Simulation summary

Calculations on orthorhombic In2Sn2O6IBr [#69] with DFT (PBEsol) yield an E_f of -0.98 eV atom⁻¹.

With DFT (r2SCAN), we obtain for a neutral Ca vacancy (next to 16 Al) in Ca2CuAl7 [P4mm] (40-atom cell, from the pure elements) an energy of formation of 2.74 eV.

With DFT (PBE), we obtain for the tetragonal Na4H3F(110) surface [#123] (4.7 Å film) (remark: doubtful: it includes the strain energy of another functional's geometry) a specific surface energy of 0.21 J/m².

With GFN1-xTB (tight binding), we obtain for Si8Ge7C [F-43m] an atomic volume of 21.3 A^3/atom.

Calculations on neutral Sc on the Y site (Sc_Y) in monoclinic yttrium scandium indium nitride YSc2InN4 [#12] (32-atom cell, from the pure elements) with optB88-vdW (remark: doubtful: it includes the strain energy of another functional's geometry) yield an energy of formation of -0.40 eV.

With DFT (r2SCAN), we obtain for YSc4N5 [I4/m] an E_f of -2.13 eV atom⁻¹.

With PBE0, we obtain for orthorhombic yttrium scandium indium nitride YSc2In2N5 [#71] a calculated widest gap in the density of states around E_F of 2.677 eV and a calculated energy of the lowest unoccupied state relative to the highest occupied state of 2.677 eV.

With DFT (r2SCAN), we obtain for the NiAs-type TiS(10-10) surface (5.6 Å film) a D(E) averaged from about 0.2 eV below to about 0.2 eV above E_F of 0.536 states/eV per atom.

Calculations on a (001) film of hafnium palladium silicide HfPdSi (about 11 Å thick, with Pb for the outermost Si) with DFT (r2SCAN) yield a D(E) averaged from about 0.2 eV below to about 0.2 eV above E_F of 0.500 states/eV per atom.

Calculations on the trigonal aluminum gallium arsenide AlGa2As3(11-20) surface [#156] (6.0 Å film) with DFT (PBEsol) yield an E_vac − E_CBM of 4.96 eV.

With HSE06@PBE, we obtain for the orthorhombic hafnium tin sulfide HfSnS4(110) surface [#74] (5.1 Å film) an E_vac − E_CBM of 4.49 eV.

With DFT (LDA), we obtain for a sheet of alpha-TiNI (2 layers) an energy of cleavage of 0.15 J/m².

With rVV10, we obtain for the FeB-type TiSi(100) surface [#62] (6.5 Å film) (remark: doubtful: it includes the strain energy of another functional's geometry) a specific surface energy of 2.49 J/m².

With DFT (LDA), we obtain for the monoclinic Ga3P2As(010) surface [#8] (11.7 Å film) (remark: doubtful: it includes the strain energy of another functional's geometry) a specific surface energy of 0.88 J/m².

Calculations on rhombohedral GaAlNP [#160] with MACE-MPA-0 (machine-learned potential) (remark: without LO-TO splitting) yield a highest-frequency Γ mode without LO–TO splitting of 591 1/cm.

Calculations on the monoclinic CoNiGeSi(100) surface [#4] (13.7 Å film) with r2SCAN+rVV10 (remark: doubtful: it includes the strain energy of another functional's geometry) yield a specific surface energy of 1.31 J/m².

Calculations on monoclinic H4MnO2Br2 [#12] with optB86b-vdW (remark: not the ground state) yield a highest spin moment of any atom of 4.436 μB.

With DFT (PBEsol), we obtain for In3GaAs4 [Amm2] a bulk modulus of 58 GPa.

With MACE-MPA-0 (machine-learned potential), we obtain for neutral Al on the P site (Al_P) in monoclinic In2AlPAs2 [#8] (36-atom cell, from the pure elements) an energy of formation of 2.10 eV.

Calculations on the (11-20) surface of Ge3C [P-6m2] (7.3 Å film) with DFT (PBE) yield a ⟨d_NN⟩ of 2.117 Å, a geometric slab thickness excluding atomic radii of 7.028 Å and a smallest interatomic separation of 1.352 Å.

Calculations on tetragonal NiAl7 intermetallic [#139] with DFT (PBEsol) yield a bulk modulus of 100 GPa.

Calculations on the zinc-blende AlP(110) surface [#216] (9.7 Å film) with PBE+D3(BJ) yield a specific surface energy of 1.20 J/m².

In the lab, Na2Se (Fm-3m) shows a = 6.81 Å (fluorite, X-ray diffraction) and a density of 2.625 g/cm³ (C1). With DFT (r2SCAN), we obtain for antifluorite Na2Se [Fm-3m] a lattice constant a of 6.762 Å, a crystal density of 2.684 g/cm3, a ⟨d_NN⟩ of 2.928 Å and an average distance from Na to its 4 nearest neighbors of 2.928 Å.

With DFT (r2SCAN), we obtain for a Mg substitutional on Na (Mg_Na) in rock-salt NaH (1 in 16) a lattice constant a of 4.786 Å, a ⟨d_NN⟩ (dopant site, 6-fold coordination) of 2.091 Å and a relative change in volume per atom of 0.012 %.

Calculations on the rhombohedral SbBN2(11-20) surface [#160] (4.3 Å film) with PBE+D3 (remark: doubtful: it includes the strain energy of another functional's geometry) yield a specific surface energy of -0.36 J/m².

With PET-OMat-S (machine-learned potential), we obtain for cubic CdSe [#216] a max. Γ phonon freq. (computed cell) of 168.2 1/cm.

With PET-MAD-S 1.6 (machine-learned potential), we obtain for monoclinic Ti2SiGe [#11] a bulk modulus of 130 GPa.

Calculations on a (101) film of titanium hydride TiH2 (about 8 Å thick, with O for the outermost H) with DFT (PBEsol) (remark: doubtful) yield a D(E) averaged from about 0.2 eV below to about 0.2 eV above E_F of 0.357 states/eV per atom.

With r2SCAN+rVV10, we obtain for a Mg substitutional on Ti (Mg_Ti) in monoclinic TiAl intermetallic [#12] (1 in 18) a D(E) averaged from about 0.4 eV below to about 0.4 eV above E_F of 0.593 states/eV per atom.

With DFT (PBEsol), we obtain for the (100) surface of TiNbO4 [I-4m2] (3.9 Å film) a specific surface energy of 0.61 J/m².

With DFT (PBEsol), we obtain for the cubic magnesium osmium hydride Mg2OsH6(111) surface [#225] (7.6 Å film) an E_vac − E_CBM of 2.02 eV.

Calculations on the (001) surface of Ta4N5 [I4/m] (6.4 Å film) with DFT (PBE) yield a specific surface energy of 1.38 J/m².